According to rev-vdW-DF2, the (110) surface plane of tetragonal MoIr2Al intermetallic [P4/mmm] (thickness t = 4.0 Å) has an E_vac − EF of 5.05 eV. According to DFT-r2SCAN, the Zn_Al defect (site 3 of 3) in orthorhombic Ca2Ag4Al5 intermetallic [Fmmm] (on 1 of 15 sublattice sites) has a substitution energy of 0.01 eV.